Within GGA-PBEsol, the band of the wag of BH2 bonded to Si (one mode per cell) at the reacting site after the step BH3(g) → BH2* + H* (at an adatom and the nearest rest atom (bare Si and bare Si)) on clean Si(111)-2×2 with adatoms (cell covering 1.5 square nanometres) (remark: the product may have lower forms) is found to have a harmonic wavenumber of 774 cm^-1. The band of the rock of CH3 bonded to N (the lower in wavenumber of 2 such; 4 modes per cell) at the reacting site after the step O-H* + Hf(NEtMe)4 → O-Hf(NEtMe)3* + HNEtMe on hydroxylated α-cristobalite SiO2(101) (single silanols, 4.9 OH/nm²) (cell covering 1.6 square nanometres) was studied in r2SCAN+rVV10 (remark: such values missed their lab check in r2SCAN+rVV10; the product may have lower forms), where its intensity-weighted mean harmonic frequency equals 1121 cm^-1. A hydrogen interstitial complexed with a magnesium substitutional on silicon in β-silicon nitride (charge 0, Cs symmetry, local vibrational mode: the highest of 3 found about its light atoms, mainly a stretch of N-H) was studied in HSE06 at r2SCAN's lattice, where its harmonic wavenumber equals 3359 cm^-1. Within r2SCAN+rVV10, the band of the bend of OH bonded to two Hf (the 2nd highest in wavenumber of 3 such; one mode per cell) at the reacting site after the step O-H* + SiMe3(NMe2) → O-SiMe3* + HNMe2 on hydroxylated monoclinic HfO2(001), with 7.6 bridging OH per nm² (1.1 nm² cell) (remark: such values missed their lab check in r2SCAN+rVV10; the product may have lower forms) is found to have a harmonic wavenumber of 1124 cm^-1 and a harmonic wavenumber after deuteration (H → D) of 811 cm^-1.